First-principles data

According to LDA, Zr3SSe5 (space group Cm) (remark: doubtful: it includes the strain energy of another functional's geometry) has a formation energy of -1.41 eV per atom.
According to PBEsol, a 2D form of trigonal PtSeTe (space group P3m1, no. 156) (1 layer) (remark: doubtful: it includes the strain energy of another functional's geometry) has a formation energy of -0.31 eV per atom.
At the PBEsol level, Al4Ta3NbO16 (space group Immm) shows a formation energy of -2.96 eV per atom.
According to PBEsol+D3, tetragonal Sr2CuO4 (space group I4/mmm, no. 139) (remark: doubtful: it includes the strain energy of another functional's geometry) has a formation energy of -1.89 eV per atom.
According to PBE+D3(BJ), Na2LiS3 (space group Amm2) (remark: doubtful: it includes the strain energy of another functional's geometry) has a formation energy of -0.95 eV per atom.
At the r2SCAN level, monoclinic ScAl2InO6 (space group Cm, no. 8) shows a formation energy of -2.98 eV per atom.
At the PBE level, TiGeSi2N4O2 (space group P1) shows a formation energy of -1.39 eV per atom.
At the PBEsol level, Ti2CrN3 (space group Immm) (remark: doubtful: it includes the strain energy of another functional's geometry) shows a formation energy of -1.49 eV per atom.
At the r2SCAN+D3(BJ) level, WSnS4 (space group Imma) shows a formation energy of -0.57 eV per atom.
According to optB88-vdW, rhombohedral GeSb2S2Te2 (space group R3m, no. 160) (remark: doubtful: it includes the strain energy of another functional's geometry) has a formation energy of -0.25 eV per atom.
According to r2SCAN, tetragonal ordered Hf0.5Zr0.5GeO4 (space group P422, no. 89) has a formation energy of -2.83 eV per atom.
According to SevenNet-0 (machine-learned potential), cubic ordered Ba0.5Sr0.5TiO3 (space group Fm-3m, no. 225) has a formation energy of -3.15 eV per atom.
According to r2SCAN+rVV10, a 2D form of monoclinic TaSn2S5Se (space group Cm, no. 8) (1 layer) has a formation energy of -0.68 eV per atom.
According to SevenNet-l3i5 (machine-learned potential), Fe5Co4Ni (space group P4/mmm) (remark: doubtful: it relaxed to a cell whose proportions differ from the given one's by over 8%) has a formation energy of -0.09 eV per atom.
According to MACE-MPA-0 (machine-learned potential), monoclinic ordered In0.5Al0.25Ga0.25As0.75Sb0.25 (space group Pm, no. 6) has a formation energy of -0.25 eV per atom.
At the r2SCAN level, B1 hafnium carbide (remark: doubtful: it includes the strain energy of another functional's geometry) shows a formation energy of -1.14 eV per atom. Experimentally, it has a formation enthalpy of -209.7 kJ/mol (fcc).
According to LDA, orthorhombic Ta3CN2 (space group Amm2, no. 38) (remark: doubtful: it includes the strain energy of another functional's geometry) has a formation energy of -1.32 eV per atom.
According to SevenNet-l3i5 (machine-learned potential), trigonal CdMnTe2 (space group P312, no. 149) (remark: not the ground state) has a formation energy of -0.19 eV per atom.
At the r2SCAN level, orthorhombic ordered HgSe0.25Te0.75 (space group Pmm2, no. 25) (remark: doubtful: it includes the strain energy of another functional's geometry) shows a formation energy of -0.23 eV per atom.
At the PBE level, orthorhombic Rb2AgInBr3Cl3 (space group Fmm2, no. 42) (remark: doubtful: it includes the strain energy of another functional's geometry) shows a formation energy of -1.28 eV per atom.
At the PBEsol level, trigonal Zr6CN5 (space group P-3m1, no. 164) shows a formation energy of -1.81 eV per atom.
At the MACE-MPA-0+D3(BJ) (machine-learned potential) level, monoclinic Cs2H4AsPO8 (space group Pm, no. 6) shows a formation energy of -1.82 eV per atom.
At the PET-MAD-S 1.6+D3(BJ) (machine-learned potential) level, MoWS4 (space group C2/m) shows a formation energy of -1.04 eV per atom.
At the PBE+D3(BJ) level, trigonal ZrMo2O8 (zirconium molybdate) (space group P-3m1, no. 164) shows a formation energy of -2.40 eV per atom.
According to PET-OMat-S (machine-learned potential), monoclinic ordered Ga1.5Al1.5N2P (space group Cm, no. 8) has a formation energy of -0.61 eV per atom.
At the PBEsol level, trigonal Ti3W3Al2C4 (space group P-3m1, no. 164) (remark: doubtful: it includes the strain energy of another functional's geometry) shows a formation energy of -0.56 eV per atom.
At the revPBE+D3(BJ) level, cubic Si3As4 (space group P-43m, no. 215) shows a formation energy of 0.00 eV per atom.
According to LDA, tetragonal ordered Sn0.5Ge0.5PbSe2 (space group P4/mmm, no. 123) has a formation energy of -0.38 eV per atom.
According to revPBE, triclinic SnCSi4 (space group P1, no. 1) (remark: doubtful: it includes the strain energy of another functional's geometry) has a formation energy of 0.24 eV per atom.
According to PET-OMat-S (machine-learned potential), monoclinic Cs2HgCl4 (cesium tetrachloromercurate) (space group P21, no. 4) has a formation energy of -1.60 eV per atom.
According to PBE, rhombohedral GaAlNP (space group R3m, no. 160) (remark: doubtful: it includes the strain energy of another functional's geometry) has a formation energy of -0.18 eV per atom.
According to r2SCAN, rhombohedral ordered In0.5Ga0.5AlSe3 (space group R3, no. 146) (remark: doubtful: it includes the strain energy of another functional's geometry) has a formation energy of -0.73 eV per atom.